Calculated properties

| formula | symmetry | case | method | remark | formation energy relative to that of another arrangement of the same pair [eV] | formation energy above that of the most favorable C site, at the Ru-rich extreme where the formation energy of a native defect falls to zero [eV] | formation energy above that of the most favorable C site, at the Si-rich extreme where the formation energy of a native defect falls to zero [eV] | formation energy relative to the most stable C site, at the midpoint of the chemical potential range [eV] |
|---|---|---|---|---|---|---|---|---|
| Ru2Si | Pnma, orthorhombic | C–vacancy defect pair (C_i–V_Ru), vacancy on the 4c Ru site whose nearest neighbor is Si at 2.44 Å, in another hole beside the vacant site | RPBE | not checked against measurements | -0.21 | 1.08 | 0.43 | 0.76 |